Simulation summary

hybrid DFT (HSE06) gives Au_{Ge} in diamond-cubic germanium (at the measured lattice, charge -2, spin 1/2, about Cs symmetry, nucleus: Ge with 4 Ge at 2.45 to 2.46 Å, 7.94 Å from the atom with the most spin, mean of 2 alike) (remark: sensitive to the k-mesh; the isotropic part lacks core polarization) an isotropic ⁷³Ge hyperfine coupling a of -8.91 MHz and an axial ⁷³Ge hyperfine coupling b (A∥ = a + 2b) of -1.38 MHz.